Q: What does HSE06 on r2SCAN+rVV10 geometries give for P42/nmc-phase ZrO₂ whose cation sites are 6.25% Gd and whose O sites are 1.56% vacant, the vacancies compensating the dopant (zero stress, one Zr₃₀Gd₂O₆₃ special quasirandom structure (SQS)) (remark: the same calculation in r2SCAN+rVV10 missed its lab check)?
A: The relative energy (polar Pca2_1 phase = 0) is 5.7 meV per formula unit.

Q: What does HSE06 on r2SCAN+rVV10 geometries give for Sm-doped monoclinic ZrO₂ (P21/c) with Sm on 6.25% of cation sites and charge-compensating vacancies on 1.56% of O sites (zero stress, one Zr₃₀Sm₂O₆₃ special quasirandom structure (SQS)) (remark: not checked against measurements)?
A: The relative energy (polar Pca2_1 phase = 0) is -51.4 meV per formula unit.

Q: What does r2SCAN+rVV10 give for monoclinic (P21/c) HfO2 with Al on 12.5% of the cation sites and compensating vacancies on 3.12% of the O sites, with the dopants clustered on neighbouring sites (Hf₂₈Al₄O₆₂ supercell, zero stress) (remark: not checked against measurements)?
A: The relative energy (polar Pca2_1 phase = 0) is -32.4 meV per formula unit.

Task: estimate the LDA result for tetragonal (P42/nmc) HfO₂ co-doped with 6.25 at.% Gd and 6.25 at.% Nb (cation basis) (zero stress, one Hf₂₈Gd₂Nb₂O₆₄ special quasirandom structure (SQS)) (remark: the same calculation in r2SCAN+rVV10 missed its lab check; the tetragonal cell is distorted, and is tetragonal only on average).
Answer: relative energy (polar Pca2_1 phase = 0) 40.1 meV per formula unit

Task: estimate the LDA result for Fe-doped monoclinic Hf₀.₅Zr₀.₅O₂ (P21/c) with Fe on 18.8% of cation sites and charge-compensating vacancies on 4.69% of O sites (zero stress, one Hf₁₃Zr₁₃Fe₆O₆₁ special quasirandom structure (SQS)) (remark: not checked against measurements; an electronic state is unsure).
Answer: relative energy (polar Pca2_1 phase = 0) -53.7 meV per formula unit

Q: What does r²SCAN give for non-polar orthorhombic (Pbcn) HfO2 with La on 6.25% of the cation sites, Al on 6.25% of the cation sites and compensating vacancies on 3.12% of the O sites (stress-free, one quasi-random Hf28La2Al2O62 cell) (remark: not checked against measurements; the polar phase is strongly distorted)?
A: The relative energy (polar Pca2_1 phase = 0) is 15.7 meV per formula unit.

Q: What does LDA give for HfO₂:Lu,Nb (12.5 and 12.5 cat%, respectively) in the monoclinic P21/c phase (zero stress, one Hf₂₄Lu₄Nb₄O₆₄ special quasirandom structure (SQS)) (remark: not checked against measurements)?
A: The relative energy (polar Pca2_1 phase = 0) is -37.4 meV per formula unit.

Q: What does HSE06 on r2SCAN+rVV10 geometries give for t-Hf₀.₅Zr₀.₅O₂ (space group P42/nmc) co-doped with 12.5% Y and 6.25% Ti on cation sites plus 3.12% compensating V_O per O site (zero stress, one Hf₁₃Zr₁₃Y₄Ti₂O₆₂ special quasirandom structure (SQS)) (remark: the same calculation in r2SCAN+rVV10 missed its lab check; the tetragonal cell is distorted, and is tetragonal only on average)?
A: The relative energy (polar Pca2_1 phase = 0) is -23.8 meV per formula unit.

Q: What does r²SCAN give for tetragonal (P42/nmc) HfO2 with Lu on 18.8% of the cation sites and compensating vacancies on 4.69% of the O sites (stress-free, one quasi-random Hf26Lu6O61 cell) (remark: the same calculation in r2SCAN+rVV10 missed its lab check; the polar phase is strongly distorted; a more distorted form of the stress-free polar phase is lower; the tetragonal cell is distorted, and is tetragonal only on average; nearer to cubic than to tetragonal)?
A: The relative energy (polar Pca2_1 phase = 0) is -29.7 meV per formula unit.

Q: What does GGA-PBEsol give for monoclinic P21/c Hf₀.₂₅Zr₀.₇₅O₂ (zero stress, one Zr₂₄Hf₈O₆₄ special quasirandom structure (SQS)) (remark: not checked against measurements)?
A: The relative energy (polar Pca2_1 phase = 0) is -54.5 meV per formula unit.

Task: estimate the GGA-PBEsol result for tetragonal (P42/nmc) ZrO2 with La on 6.25% of the cation sites and compensating vacancies on 1.56% of the O sites, with the dopants filling adjacent cation planes in turn, normal to the polar phase's b axis (stress-free, Zr30La2O63 cell) (remark: the same calculation in r2SCAN+rVV10 missed its lab check).
Answer: relative energy (polar Pca2_1 phase = 0) 5.2 meV per formula unit

Q: What does HSE06 on r2SCAN+rVV10 geometries give for tellurium-doped o-HfO₂ (Pbcn), dopant content 12.5% of cation sites (zero stress, one Hf₂₈Te₄O₆₄ special quasirandom structure (SQS)) (remark: not checked against measurements)?
A: The relative energy (polar Pca2_1 phase = 0) is 13.9 meV per formula unit.

Q: What does GGA-PBEsol give for monoclinic HfO₂ in P21/c symmetry with an Ce fraction of 12.5% on the cation sites, dopants occupying neighbouring cation planes in turn, the planes normal to c of the polar phase (Hf₂₈Ce₄O₆₄ supercell, zero stress) (remark: not checked against measurements)?
A: The relative energy (polar Pca2_1 phase = 0) is -30.8 meV per formula unit.

Q: What does r2SCAN+rVV10 give for P42/nmc-phase ZrO₂ whose cation sites are 18.8% Gd and whose O sites are 4.69% vacant, the vacancies compensating the dopant (zero stress, one Zr₂₆Gd₆O₆₁ special quasirandom structure (SQS)) (remark: this method missed its lab check; the polar phase is strongly distorted; a more distorted form of the stress-free polar phase is lower; nearer to cubic than to tetragonal)?
A: The relative energy (polar Pca2_1 phase = 0) is -73.4 meV per formula unit.

Task: estimate the r²SCAN result for P42/nmc-phase Hf₀.₅Zr₀.₅O₂ whose cation sites are 12.5% Gd and whose O sites are 3.12% vacant, the vacancies compensating the dopant (zero stress, one Hf₁₄Zr₁₄Gd₄O₆₂ special quasirandom structure (SQS)) (remark: the same calculation in r2SCAN+rVV10 missed its lab check; the tetragonal cell is distorted, and is tetragonal only on average; nearer to cubic than to tetragonal).
Answer: relative energy (polar Pca2_1 phase = 0) -18.5 meV per formula unit

Task: estimate the LDA result for HfO₂:La,Nb (3.12 and 3.12 cat%, respectively) in the monoclinic P21/c phase (zero stress, one Hf₃₀LaNbO₆₄ special quasirandom structure (SQS)) (remark: not checked against measurements).
Answer: relative energy (polar Pca2_1 phase = 0) -39.5 meV per formula unit

Task: estimate the r²SCAN result for tetragonal (P42/nmc) Hf0.5Zr0.5O2 with La on 12.5% of the cation sites, Ce on 6.25% of the cation sites and compensating vacancies on 3.12% of the O sites (stress-free, one quasi-random Hf13Zr13La4Ce2O62 cell) (remark: the same calculation in r2SCAN+rVV10 missed its lab check; the polar phase is strongly distorted; the tetragonal cell is distorted, and is tetragonal only on average).
Answer: relative energy (polar Pca2_1 phase = 0) -9.2 meV per formula unit

Q: What does HSE06 on r2SCAN+rVV10 geometries give for tetragonal (P42/nmc) ZrO₂ co-doped with 12.5 at.% Lu and 12.5 at.% Ta (cation basis) (zero stress, one Zr₂₄Lu₄Ta₄O₆₄ special quasirandom structure (SQS)) (remark: the same calculation in r2SCAN+rVV10 missed its lab check)?
A: The relative energy (polar Pca2_1 phase = 0) is 5.4 meV per formula unit.

Task: estimate the GGA-PBEsol result for orthorhombic antipolar ZrO₂ (space group No. 61, Pbca) containing beryllium on 3.12% of its cation sites and charge-balancing oxygen vacancies on 1.56% of its O sites (zero stress, one Zr₃₁BeO₆₃ special quasirandom structure (SQS)) (remark: not checked against measurements).
Answer: relative energy (polar Pca2_1 phase = 0) -10.4 meV per formula unit

Q: What does r2SCAN+rVV10 give for antipolar Pbca ZrO₂ co-doped with 3.12% Al and 3.12% Ga on the cation sublattice and charge-compensated by 1.56% vacancies on the O sublattice (zero stress, one Zr₃₀AlGaO₆₃ special quasirandom structure (SQS)) (remark: not checked against measurements)?
A: The relative energy (polar Pca2_1 phase = 0) is 3.7 meV per formula unit.

Q: What does r2SCAN+rVV10 give for tetragonal (P42/nmc) ZrO2 with In on 6.25% of the cation sites and Ta on 6.25% of the cation sites (stress-free, one quasi-random Zr28In2Ta2O64 cell) (remark: this method missed its lab check)?
A: The relative energy (polar Pca2_1 phase = 0) is 32.4 meV per formula unit.

Q: What does GGA-PBEsol give for tetragonal (P42/nmc) Hf₀.₅Zr₀.₅O₂ co-doped with 6.25 at.% La and 6.25 at.% Ta (cation basis) (zero stress, one Hf₁₄Zr₁₄La₂Ta₂O₆₄ special quasirandom structure (SQS)) (remark: the same calculation in r2SCAN+rVV10 missed its lab check)?
A: The relative energy (polar Pca2_1 phase = 0) is 23.9 meV per formula unit.

Task: estimate the HSE06 on r2SCAN+rVV10 geometries result for HfO₂ in the antipolar Pbca structure with a cation-site Ti doping level of 3.12% (zero stress, one Hf₃₁TiO₆₄ special quasirandom structure (SQS)) (remark: not checked against measurements).
Answer: relative energy (polar Pca2_1 phase = 0) -12.0 meV per formula unit

Q: What does r2SCAN+rVV10 give for antipolar orthorhombic (Pbca) Hf0.5Zr0.5O2 with Ti on 18.8% of the cation sites (stress-free, one quasi-random Hf13Zr13Ti6O64 cell) (remark: not checked against measurements)?
A: The relative energy (polar Pca2_1 phase = 0) is -6.7 meV per formula unit.

Q: What does r2SCAN+rVV10 give for tetragonal (P42/nmc) ZrO₂ co-doped with 12.5 at.% Lu and 12.5 at.% Nb (cation basis) (zero stress, one Zr₂₄Lu₄Nb₄O₆₄ special quasirandom structure (SQS)) (remark: this method missed its lab check)?
A: The relative energy (polar Pca2_1 phase = 0) is -7.9 meV per formula unit.

Task: estimate the r²SCAN result for Ti-substituted HfO₂ (monoclinic, P21/c) with a Ti cation fraction of 6.25% (zero stress, one Hf₃₀Ti₂O₆₄ special quasirandom structure (SQS)) (remark: not checked against measurements).
Answer: relative energy (polar Pca2_1 phase = 0) -65.3 meV per formula unit

Task: estimate the r2SCAN+rVV10 result for tetragonal (P42/nmc) ZrO2 with Sr on 6.25% of the cation sites and compensating vacancies on 3.12% of the O sites, with the dopants filling adjacent cation planes in turn, normal to the polar phase's b axis (stress-free, Zr30Sr2O62 cell) (remark: this method missed its lab check).
Answer: relative energy (polar Pca2_1 phase = 0) -19.6 meV per formula unit

Task: estimate the HSE06 on r2SCAN+rVV10 geometries result for centrosymmetric orthorhombic (Pbcn) Hf₀.₅Zr₀.₅O₂ with Lu dopants on 12.5% and Nb dopants on 12.5% of the metal sites (zero stress, one Hf₁₂Zr₁₂Lu₄Nb₄O₆₄ special quasirandom structure (SQS)) (remark: not checked against measurements).
Answer: relative energy (polar Pca2_1 phase = 0) -4.5 meV per formula unit

Q: What does GGA-PBEsol give for Hf₀.₅Zr₀.₅O₂:Y,Ge (P21/c monoclinic), Y on 12.5% and Ge on 6.25% of cation sites, compensating vacancies on 3.12% of O sites (zero stress, one Hf₁₃Zr₁₃Y₄Ge₂O₆₂ special quasirandom structure (SQS)) (remark: not checked against measurements)?
A: The relative energy (polar Pca2_1 phase = 0) is -29.4 meV per formula unit.

Task: estimate the HSE06 on r2SCAN+rVV10 geometries result for C-substituted Hf₀.₅Zr₀.₅O₂ (monoclinic, P21/c) with a C cation fraction of 3.12% (zero stress, one Zr₁₆Hf₁₅CO₆₄ special quasirandom structure (SQS)) (remark: not checked against measurements).
Answer: relative energy (polar Pca2_1 phase = 0) -70.0 meV per formula unit

Task: estimate the GGA-PBEsol result for tetragonal (P42/nmc) Hf0.5Zr0.5O2 with La on 18.8% of the cation sites and compensating vacancies on 4.69% of the O sites (stress-free, one quasi-random Hf13Zr13La6O61 cell) (remark: the same calculation in r2SCAN+rVV10 missed its lab check; the polar phase is strongly distorted; the tetragonal cell is distorted, and is tetragonal only on average; nearer to cubic than to tetragonal).
Answer: relative energy (polar Pca2_1 phase = 0) -69.5 meV per formula unit

Q: What does HSE06 on r2SCAN+rVV10 geometries give for orthorhombic antipolar ZrO₂ (space group No. 61, Pbca) containing beryllium on 9.38% of its cation sites and charge-balancing oxygen vacancies on 4.69% of its O sites (zero stress, one Zr₂₉Be₃O₆₁ special quasirandom structure (SQS)) (remark: not checked against measurements; a more distorted form of the stress-free polar phase is lower)?
A: The relative energy (polar Pca2_1 phase = 0) is -21.9 meV per formula unit.